DFT results

LuInAl2As4 (P4/mmm)
functional: r²SCAN
ρ: 6.375 g/cm³
mean NN distance: 2.742 Å
cell length a: 3.891 Å
lattice parameter c: 11.07 Å
mean distance between the lutetium site and the 6 closest atoms: 2.770 Å

Co$_{4}$InAlB$_{4}$ (Cmmm, no. 65)
functional: WC
N(E) within ~0.2 eV of E$_{F}$: 0.575 states/eV per atom

LiPSe$_{2}$ (Cc, no. 9), under biaxial strain of +0.8% in the (100) plane
functional: GGA-PBEsol
V/N: 20.6 Å^3/atom

MgTa2O6 (P42/mnm)
functional: GGA-PBEsol
hole effective mass (harmonic mean over directions): 1.967 m_0

InGaN$_{2}$ (P3m1, no. 156), under biaxial strain of +2% in the (0001) plane
functional: GFN1-xTB (tight binding)
E$_{strained}$ − E$_{unstrained}$: 5.729 meV per atom
mean in-plane stress (negative in compression): 3.016 GPa

Sr2HfTiO6 (P4/m)
functional: MACE-MPA-0 (machine-learned potential)
lowest zone-center optical phonon frequency (negative if imaginary): -249.3 cm⁻¹

Mo2SeTe3 (P3m1), -0.5% biaxial strain in the (0001) plane
functional: rev-vdW-DF2
V/N: 24.1 Å^3/atom

HfPtS$_{4}$, atomically thin sheet, +1% in-plane biaxial strain
functional: RPBE
calculated minimum direct band gap: 1.230 eV

AgNi$_{2}$Al$_{3}$ (P2/m, no. 10)
functional: PET-OMat-S (machine-learned potential)
remark: without LO-TO splitting
highest-frequency Γ mode without LO–TO splitting: 335 cm⁻¹

MnPbI4 (R-3m), +1% biaxial strain parallel to (0001)
functional: r²SCAN+rVV10
magnetic moment: 0.83 Bohr magnetons per atom

TaCrN2 (P-6)
functional: GGA-PBEsol
magnetic moment: 0.28 Bohr magnetons per atom

Mo2S3Se, sheet, +1.2% biaxial strain in its plane
functional: Stillinger-Weber (force field)
E$_{strained}$ − E$_{unstrained}$: 3.291 meV per atom
average in-plane stress (tensile positive): 1.466 N/m

cubic diamond (C), +3% (110) biaxial strain, out-of-plane dimension fixed
functional: AIREBO (force field)
E$_{strained}$ − E$_{unstrained}$: 39.03 meV per atom
mean in-plane stress (negative in compression): 34.14 GPa

baddeleyite-type HfO$_{2}$, -2.25% (001) biaxial strain, out-of-plane dimension fixed
functional: GGA-PBEsol
conduction-band effective mass: 1.09 m_0

VFeTiO$_{5}$ (Cm, no. 8)
functional: PET-OMat-S (machine-learned potential)
lowest zone-center optical phonon frequency (negative if imaginary): 125.5 cm⁻¹

cubic Na3Sb (Fm-3m)
functional: GW (G₀W₀@PBE)
calculated band-gap energy: 1.11 eV
experimental value: Na3Sb (hexagonal, P63/mmc): band gap 1.1 eV (n-type photocathode)